{"compound": "Cu4Zr7S16", "space_group": "R3m", "system": "V on Zr's site, site 9b at 0.16 0.84 0.39", "method": "r2SCAN with HSE06 band edges", "number of unpaired electrons in the +1 charge state": 0.00, "number of unpaired electrons in the 0 charge state": 1, "number of unpaired electrons in the -1 charge state": 2}
{"compound": "Ti(SeO3)2", "space_group": "P21/c, #14", "system": "F substituting for O, site 4e at 0.1 0.05 0.75", "method": "r2SCAN with HSE06 band edges", "number of unpaired electrons in the +1 charge state": 0.00, "number of unpaired electrons in the 0 charge state": 1, "number of unpaired electrons in the -1 charge state": 0.00}
{"compound": "Ba2Cu2Cd2S5", "space_group": "C2/m, #12", "system": "Cd vacancy", "method": "r2SCAN with HSE06 band edges", "number of unpaired electrons in the 0 charge state": 0.00, "number of unpaired electrons in the -1 charge state": 1, "number of unpaired electrons in the -2 charge state": 0.00}
{"compound": "β-SrCN2", "system": "Sr self-interstitial", "method": "r2SCAN with HSE06 band edges", "remark": "further charges may be stable", "number of unpaired electrons in the +2 charge state": 0.00, "number of unpaired electrons in the +1 charge state": 1, "number of unpaired electrons in the 0 charge state": 0.00}